Calculated properties

According to HSE06 on r2SCAN geometries, the nearest metal to an H on metal at an O vacancy holding two H (charge 0) in amorphous In-Ga-Zn oxide (In:Ga:Zn = 2:1:2) (remark: such values missed their lab check, which had only other elements; a learned potential made the glass; some sites include a lasting rearrangement of the glass) has a ¹¹⁵In NMR quadrupolar coupling magnitude abs(C_Q), averaged over 4 In sites of 270 MHz, a min abs(C_Q) for ¹¹⁵In over 4 sites where that atom is In of 122 MHz, a magnitude of the ¹¹⁵In NQCC C_Q, highest of 4 In-occupied sites of 493 MHz and a 1σ scatter of absolute ¹¹⁵In C_Q values over 4 sites occupied by In of 158 MHz.
According to DFT-r2SCAN, the 12 non-hydroxyl O atoms (those within 4 Å of the defect) at interstitial H (charge +1; as a hydroxyl; nearest metals Ga at 2.4 Å, Zn at 2.6 Å, Ga at 2.6 Å, In at 2.7 Å and In at 2.7 Å) in a-InGaZnO4 model prepared by cooling at 270 K/ps (remark: not checked against measurements; a learned potential made the glass; without the cell's charged background, about 0.2 eV higher per unit of positive charge) has an average defect-induced change in the initial-state O 1s binding energy of the same atoms of 0.11 eV.
According to DFT-r2SCAN, hcp Ru(0001) roughened by a compact island of about half a monolayer of its own atoms (surface cell area 101 Å²) (remark: not checked against measurements) has a fraction of reflected electrons with conserved in-plane wavevector of 0.31 and an interband reflection probability of electrons of 0.53.
According to DFT-HSE06, a Ga atom (bonded to 5 O at 1.85 to 2.21 Å; 6.8 Å into the amorphous InGa3Zn2O8 from the interface) in a stack of amorphous InGa3Zn2O8 with an amorphous HfO2 overlayer (remark: one small model of the interface) has a ground-state IAO charge of Ga of 1.10 e.
At the DFT-r2SCAN level, N on O's site in amorphous In-Ga-Zn oxide (In:Ga:Zn = 4:1:1) (remark: a learned potential made the glass; not checked against measurements, and a related check on crystals missed; only 7 of 14 sites gave a value; the sites that gave a value needn't be typical) shows a standard deviation over sites of the reaction energy for filling the O vacancy from ½N2 (charge 0 when empty, -1 when filled, Fermi level at the CBM) of 0.38 eV.
According to transition-state theory on r2SCAN+rVV10, the reaction O-GaEt2* + NH3 → O-GaEt(NH2)* + C2H6 (co-reactant's ligand exchange; following O-H* + GaEt3 → O-GaEt2* + C2H6; the grafted Ga is bonded to one O and one OH of the surface) on α-cristobalite SiO2(101) with 4.9 single silanols per nm² (1.63 nm² cell) (remark: this method missed its lab check on barriers) has a common logarithm of the barrier-crossing frequency per free site, in s⁻¹, from the gas at 1 Torr and 200 °C of 0.3, a common logarithm of the barrier-crossing frequency per free site, in s⁻¹, from the gas at 1 Torr and 300 °C of 0.6, a common logarithm of the barrier-crossing frequency per free site, in s⁻¹, from the gas at 1 Torr and 400 °C of 0.8, a log10 of the surface reaction rate constant in s⁻¹, starting from the adsorbed state, at 100 °C of -2.1, a log10 of the surface reaction rate constant in s⁻¹, starting from the adsorbed state, at 200 °C of 0.8 and a log10 of the surface reaction rate constant in s⁻¹, starting from the adsorbed state, at 300 °C of 2.8.
At the PBE0-D3(BJ)/SMD//B3LYP-D4 with no outer waters level, the aqueous conversion of [TeO2(OH)2]²⁻ (seesaw, singlet) to [TeO3]²⁻ (trigonal pyramidal, singlet) (balanced by liquid water) (remark: not checked against measurements) shows a ΔG°(25 °C) of -12.3 kJ mol⁻¹.
According to DFT-r2SCAN, the S interstitial (S_i) in carbon (Fd-3m) (in the lowest-lying minimum on its diffusion path) (remark: this method missed its lab check) has a lowest principal value of the force dipole tensor at defect charge q = 0 (positive when it dilates the crystal) of 23.6 eV, an intermediate eigenvalue of the elastic dipole tensor in charge state 0 (positive for lattice expansion) of 33.6 eV and a largest eigenvalue of the defect force-dipole tensor at charge 0 (positive when the defect expands the lattice) of 89.1 eV.